{"formula": "amorphous SiO2 with 4.1 OH per 100 Å² of surface", "case": "reaction O-H* + Mo(C6H6)2 → O-Mo(C6H6)(C6H6·H)*, 1.45 nm² cell", "xc": "r2SCAN+rVV10", "remark": "this method missed its lab check on barriers; a lower path may exist; one patch of a glass that a learned potential made; the slab has a lower form", "activation energy Ea referenced to the adsorbed state [eV]": 1.08}
{"formula": "gaseous GeH2⁺", "case": "doublet, in loosely held pieces, cation of: germylene", "xc": "ωB97X-D3(BJ)", "harmonic vibrational frequency of mode 1 of 3 (ascending order) [cm^-1]": 504, "harmonic vibrational frequency of mode 2 of 3 (ascending order) [cm^-1]": 801, "harmonic vibrational frequency of mode 3 of 3 (ascending order) [cm^-1]": 3951}
{"formula": "pristine Cu(111)", "case": "reaction HfCp(NMe2)3 → C11H22HfN3* + H* (by C-H scission; HfCp(NMe2)3 = (cyclopentadienyl)tris(dimethylamido)hafnium) at a full inhibitor layer of butanethiol (bound by BuSH → C4H9S* + ½ H2; 6.1 per nm²), less one molecule per cell,, 1.48 nm² cell", "xc": "rev-vdW-DF2//r2SCAN+rVV10", "remark": "not checked against measurements; a product has no bond to the surface, and might desorb; a surface atom is drawn up, over an unknown barrier", "energy of the adsorbed products relative to the separated reactants [eV]": 1.94}
{"formula": "solid C3H6Cl6Si3 (SMILES Cl[Si]1(Cl)C[Si](Cl)(Cl)C[Si](Cl)(Cl)C1)", "case": "molecular crystal, space group P-1, 2 formula units per primitive cell", "xc": "r2SCAN+rVV10//rev-vdW-DF2", "remark": "the same calculation in rev-vdW-DF2 missed its lab check on differences between like compounds; melting and decomposition are ignored", "log10(p_vap/Pa) at 25 °C": -1.4, "log10(p_vap/Pa) at 75 °C": 1.1, "log10(p_vap/Pa) at 125 °C": 2.9, "log10(p_vap/Pa) at 175 °C": 4.3, "sublimation temperature at 1 Torr vapor pressure [K]": 376}
{"formula": "H-terminated Si(001)-(2×1) except at the reaction site", "case": "reaction SiH3Cl(g) → SiH3* + Cl* (dissociative adsorption) at the two atoms of one dimer (bare Si and bare Si), 2.36 nm² cell", "xc": "transition-state theory on HSE06-D3(BJ)//r2SCAN+rVV10 with a ωB97M-V cluster correction", "remark": "r2SCAN+rVV10 missed its lab check on barriers", "log10 of the reaction rate per free site in s⁻¹ from the gas at 1 Torr and 400 °C": 3.5, "log10 of the reaction rate per free site in s⁻¹ from the gas at 1 Torr and 600 °C": 3.2, "log10 of the reaction rate per free site in s⁻¹ from the gas at 1 Torr and 800 °C": 3.1, "log10 of the reaction rate per free site in s⁻¹ from the gas at 1 Torr and 1000 °C": 3.0, "log10[k(400 °C)/s⁻¹], starting from the adsorbed state": 10.2, "log10[k(600 °C)/s⁻¹], starting from the adsorbed state": 10.7}
{"formula": "gas-phase reaction GeMe3(StBu) → GeMe3 + StBu", "xc": "PBE0-D3(BJ)", "remark": "not checked against measurements", "bond strength as the dissociation enthalpy at T = 298 K [kJ/mol]": 322.6, "reaction entropy at 298 K and 1 bar [J/(mol K)]": 182}
{"formula": "regular Si-O bond near the interface of monoclinic HfO2(001) on amorphous SiO2", "case": "0.6 Å into the amorphous SiO2 from interface 1, total charge 0, reaction: Si-O + H2 → Si-H + H-O", "xc": "HISS", "remark": "one path at one site in one model; the bonds that change differ from those named; may include a change elsewhere in the stack; not checked against measurements", "EIS − E(site⁰) − E(H2, gas) [eV]": 0.01, "energy of the final state with respect to the neutral site plus free H2 [eV]": 1.04}
{"formula": "ligand exchange reaction [Pt(H2O)4]²⁺ + NH3 → [Pt(NH3)(H2O)3]²⁺ + H2O in water", "xc": "ωB97M-V/SMD//B3LYP-D4 with 12 explicit outer waters", "remark": "this method missed its lab check; the method's mean absolute error on like measurements is 1.8 log units", "log10 of the complex formation constant at 25 °C": 12.4, "standard-state reaction Gibbs free energy (25 °C) [kJ/mol]": -71.0}
{"formula": "substitutional F at the Ni site 1.6 Å below the Ni/Si-terminated NiSi(010) surface", "case": "axes b < a < c, F relaxes off the site", "xc": "r2SCAN+rVV10 on rescaled rev-vdW-DF2 geometries", "remark": "the same calculation in rev-vdW-DF2 missed its lab check on pure metals; metastable, as the impurity lies over 1 eV lower away from the site", "ΔE_sub for μ(F) = E(HF gas) − ½ E(H2 gas) and μ(Ni) = E(FM solid Ni) [eV]": 3.49, "segregation energy relative to the equivalent site 5.0 Å below the surface (negative if this site is favored) [eV]": 0.08}
{"formula": "an extra Cu atom in amorphous ZrO2", "case": "mean over cells' lowest sites", "xc": "PBEsol on r2SCAN geometries", "remark": "not checked against measurements; a learned potential made the glass", "charge-state transition level (1+/2+) referenced to the VBM [eV]": 1.21}
{"formula": "amorphous In-Ga-Zn-O (In:Ga:Zn = 1:4:1)", "case": "Ga atom (bonded to 4 O at 1.84 to 1.90 Å), defect-free, quenched sample 1", "xc": "HSE06 on r2SCAN geometries", "remark": "such values missed their lab check; a learned potential made the glass; the sign means little, as η is near 1", "NQCC C_Q for Ga-71 [MHz]": -16.2}
{"formula": "addition reaction MoO2Cl2 + HCl → MoO(OH)Cl3 in the gas phase", "xc": "ωB97M-V//ωB97X-D3(BJ)", "remark": "not checked against measurements", "ΔH of reaction at 298 K [kJ/mol]": 11.7, "ΔG_rxn (100 °C, 1 bar) [kJ/mol]": 61.9, "ΔG_rxn (200 °C, 1 bar) [kJ/mol]": 75.8, "ΔG_rxn (300 °C, 1 bar) [kJ/mol]": 89.7, "ΔG_rxn (400 °C, 1 bar) [kJ/mol]": 103.5}
{"formula": "CuMg2", "sg": "Fddd", "case": "(110) top surface, current in that plane and perpendicular to [1-10], single crystal with fully diffuse surfaces, with a the shortest axis and c the longest", "xc": "r2SCAN + a Boltzmann size-effect model", "remark": "not checked against measurements; its bulk resistivity comes from a calculation that missed its lab check", "resistivity at 295 K for a film thickness of 5 nm [μΩ·cm]": 24.1, "resistivity at 295 K for a film thickness of 10 nm [μΩ·cm]": 16.3, "resistivity at 295 K for a film thickness of 20 nm [μΩ·cm]": 11.9}
{"formula": "a free-standing (101) film of 8 cation layers cut from polar orthorhombic (Pca21) HfO2", "case": "polar axis c, with 1 × (O replaced by N on the positive face and O replaced by F on the negative face) per 36 Å² cell", "xc": "r2SCAN+rVV10", "remark": "not checked against measurements", "mean bond length of F bound to 1 cation (at the polarization's negative face) [Å]": 1.91, "mean Bader charge of F bound to 1 cation (at the polarization's negative face) [e]": -0.70, "mean bond length of oxygen with 3 cation neighbours on the negatively polarised face [Å]": 2.11, "mean Bader charge qB of oxygen with 3 cation neighbours at the negatively polarised face [e]": -1.31}
{"formula": "amorphous In-Ga-Zn-O (In:Ga:Zn = 4:2:3)", "case": "Zn atom (neighbours O at 1.87, 1.96, 1.99 and 2.13 Å; nearest metal Zn at 3.12 Å), defect-free, quenched sample 6", "xc": "HSE06 ΔSCF on r2SCAN geometries", "remark": "not checked against measurements; a learned potential made the glass", "Zn 2p chemical shift in binding energy, referenced to the average of all Zn sites in the defect-free film [eV]": 0.26}
{"formula": "two-atom system of uncharged Ne and Zr in free space", "case": "lowest electronic state found, relative to the separate atoms", "xc": "scalar-relativistic PBE0", "remark": "not checked against measurements", "pair potential V(r) at r = 0.5 Å [eV]": 828.9, "pair potential V(r) at r = 0.6 Å [eV]": 471.6, "pair potential V(r) at r = 0.7 Å [eV]": 270.2, "pair potential V(r) at r = 0.8 Å [eV]": 161.4, "pair potential V(r) at r = 0.9 Å [eV]": 101.4, "pair potential V(r) at r = 1 Å [eV]": 66.21}